4H-SiC (P63mc), interstitial Ag, 4H polytype, charge 0, spin 1/2, about Cs symmetry, nucleus: Si with 4 C at 1.85 to 1.91 Å and 1 Si at 2.44 Å, 2.44 Å from the atom with the most spin by r²SCAN on HSE06 geometries (remark: this charge is never the stable one; the isotropic part lacks core polarization) → Fermi-contact hyperfine coupling a for silicon-29 -20.9 MHz, anisotropic HF interaction constant b for ²⁹Si (defined by A∥ = a + 2b) -0.46 MHz